crystal, system, functional, remark, result
rutile TiO2 with 1 Zn for Ti and 2 interstitial H in 16 formula units, "lowest arrangement found, stress-free, space group P-1", r²SCAN+rVV10, not checked against measurements; the rutile cell can't hold a distortion that may lower it, normalized projection of the VBM onto O atoms 0.97; normalized projection of the CBM onto Ti atoms 0.95; normalized projection of the CBM onto O atoms 0.05
a (100) superlattice of anatase TiO2 and HfO2, "2 and 1 cation planes in turn, stress-free, space group Imma", r²SCAN+rVV10, not checked against measurements; functionals give different space groups, normalized projection of the VBM onto O atoms 0.97; normalized projection of the CBM onto Ti atoms 0.93
perovskite SrTiO3 with 1 Sr replaced by Bi and 1 Ti by Sc in a supercell of 8 formula units, "one quasi-random cell, stress-free, space group R3", r²SCAN+rVV10, not checked against measurements, normalized projection of the VBM onto O atoms 0.97; normalized projection of the CBM onto Ti atoms 0.90; normalized projection of the CBM onto O atoms 0.08
8-formula-unit perovskite CaTiO3 cell containing 1 Bi and 1 Na in place of Ca atoms, "most stable of the arrangements considered, mechanically free, symmetry Pm", r²SCAN+rVV10, not checked against measurements, normalized projection of the VBM onto O atoms 0.79; normalized projection of the VBM onto Bi atoms 0.16; normalized projection of the CBM onto Ti atoms 0.94